Simulation summary

compound & symmetry & method & remark & result \\
\hline
BaCa$_3$Pt & #221 & r2SCAN & - & CIE 1976 lightness 74; CIELAB a* (+ red, − green) 10; yellowness (b*) 1; C* (CIELAB color) 10 \\
B$_2$CrMo & #109 & r2SCAN & - & ⟨V$_{Bader}$⟩(Mo) 12.4 Å3; ⟨V$_{Bader}$⟩(Cr) 9.0 Å3; ⟨V$_{Bader}$⟩(B) 8.1 Å3 \\
K2CoPt2S4 & C2/m & r2SCAN & - & V/N 23.3 Å³ per atom \\
Ga$_2$Pd$_4$Sc$_3$ & #12 & r2SCAN & - & electronic DOS at the Fermi energy 0.46 per eV per atom \\
CCrGaSc$_2$ & #123 & r2SCAN & - & main component V$_{zz}$ of the EFG tensor at Sc -9.87 ×10²¹ V/m²; (V$_{xx}$ − V$_{yy}$)/V$_{zz}$ at the Sc site 0.14; magnitude of e²qQ/h at the Sc site 52.5 MHz; highest pure quadrupole resonance frequency of scandium 11.2 MHz; main component V$_{zz}$ of the EFG tensor at Cr -14.5 ×10²¹ V/m²; (V$_{xx}$ − V$_{yy}$)/V$_{zz}$ at the Cr site 0.00 \\
CaGaIrSn & #36 & r2SCAN & - & bulk elastic modulus 78 GPa \\
Bi$_4$CaPd$_6$ & #187 & r2SCAN & - & ρ 10.7 g/cm³ \\
La3Mg2Au2Si4 & Immm & r2SCAN & - & main component V$_{zz}$ of the EFG tensor at Mg -0.70 ×10²¹ V/m²; (V$_{xx}$ − V$_{yy}$)/V$_{zz}$ at the Mg site 0.11; magnitude of e²qQ/h at the Mg site 3.38 MHz; highest pure quadrupole resonance frequency of magnesium 1.01 MHz \\
Y6CoBi2 & P-62m & r2SCAN+rVV10 & - & main component V$_{zz}$ of the EFG tensor at Co 2.94 ×10²¹ V/m²; (V$_{xx}$ − V$_{yy}$)/V$_{zz}$ at the Co site 0.00; magnitude of e²qQ/h at the Co site 29.9 MHz; highest pure quadrupole resonance frequency of cobalt 6.40 MHz; main component V$_{zz}$ of the EFG tensor at Bi -6.07 ×10²¹ V/m²; (V$_{xx}$ − V$_{yy}$)/V$_{zz}$ at the Bi site 0.00 \\
AlMg$_3$Pd$_4$ & #139 & r2SCAN & metallic, and in good metals electrons carry most of the heat & electronic thermal conductivity LσT at room temperature (Wiedemann–Franz) 130 W m-1 K-1; K/μ 3.52; speed of sound (longitudinal) 4.75 km/s; transverse sound velocity 2.16 km/s; average elastic wave velocity v$_m$ 2.43 km/s; Debye temperature θ$_D$ 292 K; lower limit of lattice thermal conductivity 0.82 W m-1 K-1 \\
O$_6$TiWZn$_2$ & #146 & r2SCAN+U & - & separation of the two highest valence bands in the VBM spin channel 0.42 eV \\
CLiNS & #62 & r2SCAN shifted to the HSE06 gap & - & static refractive index n(0) 1.93; ε$_{inf}$ 3.74; n at 589 nm 1.99; long-wavelength birefringence 0.546; 589 nm birefringence 0.607; ν$_d$ 24 \\